First-principles data

crystal & space group & theory & result \\
\hline
Li2Au3Sn & P-3m1 & GGA-PBEsol & logarithmic mean energy of the phonons that couple 6.7 meV; London penetration depth without defects 36 nm; coherence length without defects 1130 nm; product of λ and the phonons' mean square energy 89 meV² \\
PtTl$_2$ & I4/mcm & GGA-PBEsol & logarithmic mean energy of the phonons that couple 6.2 meV; London penetration depth without defects 48 nm; coherence length without defects 573 nm; spread of the superconducting gap over the Fermi surface 36 %; product of λ and the phonons' mean square energy 33 meV² \\
ScAlC & Cmcm & GGA-PBEsol & logarithmic mean energy of the phonons that couple 39.1 meV; product of λ and the phonons' mean square energy 345 meV² \\
Ca$_2$AgAl$_3$ & R-3m & r2SCAN meta-GGA & logarithmic mean energy of the phonons that couple 21.2 meV; London penetration depth without defects in r2SCAN 46 nm; coherence length without defects in r2SCAN 2479 nm; product of λ and the phonons' mean square energy in r2SCAN 220 meV² \\
Ra$_2$Pt & R-3m & GGA-PBEsol & logarithmic mean energy of the phonons that couple 5.3 meV; product of λ and the phonons' mean square energy 6 meV² \\
LaCoSi$_3$ & I4mm & GGA-PBEsol & logarithmic mean energy of the phonons that couple 25.2 meV; London penetration depth without defects 61 nm; coherence length without defects 2612 nm; product of λ and the phonons' mean square energy 319 meV² \\
SrAu2GaSi & P4/nmm & GGA-PBEsol & logarithmic mean energy of the phonons that couple 8.1 meV; London penetration depth without defects 49 nm; coherence length without defects 499 nm; spread of the superconducting gap over the Fermi surface 29 %; product of λ and the phonons' mean square energy 112 meV² \\
LiPb$_3$ & Pm-3m & GGA-PBEsol & logarithmic mean energy of the phonons that couple 6.2 meV; London penetration depth without defects 37 nm; coherence length without defects 136 nm; spread of the superconducting gap over the Fermi surface 27 %; product of λ and the phonons' mean square energy 80 meV² \\
LaZnGeO & P4/nmm & GGA-PBEsol & logarithmic mean energy of the phonons that couple 9.3 meV; London penetration depth without defects 65 nm; coherence length without defects 275 nm; spread of the superconducting gap over the Fermi surface 35 %; product of λ and the phonons' mean square energy 128 meV² \\
C14 Laves phase CaCd$_2$ & - & GGA-PBEsol & logarithmic mean energy of the phonons that couple 10.7 meV; product of λ and the phonons' mean square energy 45 meV² \\
PdTeSe & P3m1 & GGA-PBEsol & logarithmic mean energy of the phonons that couple 11.9 meV; London penetration depth without defects 44 nm; coherence length without defects 868 nm; product of λ and the phonons' mean square energy 97 meV² \\
Y$_3$Sc$_6$Tl$_2$PbC$_3$ & P4/mmm & GGA-PBEsol & logarithmic mean energy of the phonons that couple 26.2 meV; product of λ and the phonons' mean square energy 145 meV² \\
Li$_2$PtAl & F-43m & GGA-PBEsol & logarithmic mean energy of the phonons that couple 16.5 meV; product of λ and the phonons' mean square energy 270 meV² \\
Li2Zr2P3 & R-3m & GGA-PBEsol & logarithmic mean energy of the phonons that couple 20.7 meV; London penetration depth without defects 66 nm; coherence length without defects 2421 nm; product of λ and the phonons' mean square energy 241 meV² \\
La2ThIn & P4/mmm & GGA-PBEsol & logarithmic mean energy of the phonons that couple 7.2 meV; London penetration depth without defects 74 nm; coherence length without defects 21 nm; spread of the superconducting gap over the Fermi surface 24 %; product of λ and the phonons' mean square energy 93 meV² \\
Mo$_2$IrB$_2$ & Immm & r2SCAN meta-GGA & logarithmic mean energy of the phonons that couple 21.1 meV; London penetration depth without defects in r2SCAN 51 nm; coherence length without defects in r2SCAN 154 nm; spread of the superconducting gap over the Fermi surface in r2SCAN 60 %; product of λ and the phonons' mean square energy in r2SCAN 540 meV² \\